r2SCAN gives the neutral Cd vacancy (site 2 of 2) in monoclinic Zn3Cd2Mg3O8 in Pm, monoclinic (32 atoms per supercell) a calculated widest band gap in the vicinity of the Fermi level of 1.171 eV and a calculated energy gap between occupied and unoccupied states of 0.236 eV.